DFT results

Ba3AgSn3 in Imm2 was studied in r2SCAN+rVV10, where its net moment equals 0.00 μB/atom.

Fe7Ni2 in P-3m1 was studied in r²SCAN, where its net moment equals 2.37 μB/atom.

TlBi2Se4 in R-3m was studied in r2SCAN+rVV10, where its net moment equals 0.00 μB/atom.

Within r2SCAN+D4, PtSeS in P3m1 is found to have a net moment of 0.00 μB/atom.

Within r²SCAN, Sn7W8TcO32 in C2 is found to have a net moment of 0.00 μB/atom.

AlGeTe in R-3m was studied in optB88-vdW, where its net moment equals 0.00 μB/atom.

Within r²SCAN, Hf2NbC3 in Pnma is found to have a net moment of 0.00 μB/atom.

Ti3BiTe in P4/nmm was studied in r²SCAN, where its net moment equals 0.08 μB/atom.

Within r²SCAN, BaPd5Sb2 in Immm is found to have a net moment of 0.00 μB/atom.

Zr5NiGe3 in P63/mcm was studied in r²SCAN, where its net moment equals 0.00 μB/atom.

Within r²SCAN, Ba3SnO5 in P4/ncc is found to have a net moment of 0.00 μB/atom.

Within r²SCAN, γ-lead orthovanadate is found to have a net moment of 0.00 μB/atom.